| compound | space group | system | method | remark | result |
|---|---|---|---|---|---|
| Be2ZnSSe2 | Cmc21, orthorhombic | - | DFT-PBEsol | - | minimum optical phonon frequency ω_min at the Γ point (imaginary modes negative) 80.05 cm^-1 |
| LiLaTe2 | R-3m, rhombohedral | - | DFT-PBEsol | - | enthalpy of formation -1.34 eV atom⁻¹ |
| Hf4PdPt3Ge4 | P-43m, cubic | - | DFT-r2SCAN | - | enthalpy of formation -1.00 eV atom⁻¹ |
| CaFeOS | P21, monoclinic | +2.4% biaxial strain in the (100) plane, other dimensions held | DFT-r2SCAN | - | highest zone-center phonon frequency of the computed cell 565.6 cm^-1; highest spin magnetic moment among all atomic sites 3.204 μ_B; energy relative to the unstrained structure 10.51 meV per atom; average in-plane normal stress (+ tensile, − compressive) 3.826 GPa |
| FrOsF6 | R-3m, rhombohedral | +2% biaxial strain in the (10-10) plane | r2SCAN+D3(BJ)-ATM | - | mean atomic volume 19.8 Å³ per atom |
| ordered Ga0.25Al0.125In0.625N | P1, triclinic | - | DFT-HSE06 | doubtful: it includes the strain energy of another functional's geometry | E_mix (ref. GaAl3N4 and GaIn3N4, both Pmn21) 14.94 meV per atom |
| TiNbGeC | P-6m2, hexagonal | - | DFT (LDA) | - | enthalpy of formation -0.75 eV atom⁻¹ |
| NbVF6 | I4/mmm, tetragonal | -0.5% uniaxial strain along [110] | DFT-PBEsol | - | mean ε_trans 0.033 % |
| Cd3AsClI2 | Pm, monoclinic | - | DFT-PBEsol | - | minimum optical phonon frequency ω_min at the Γ point (imaginary modes negative) 22.95 cm^-1 |
| ZrTiTa4Mo6 | C2/m | at 2.5 GPa | DFT-r2SCAN | without LO-TO splitting | ω_max(Γ) 255 cm^-1 |
| VAg3 | Pm-3m, cubic | - | DFT-PBEsol | - | mean atomic volume 16.6 Å³ per atom |
| RbKS | F-43m, cubic | - | WC | - | calculated smallest direct gap 2.571 eV |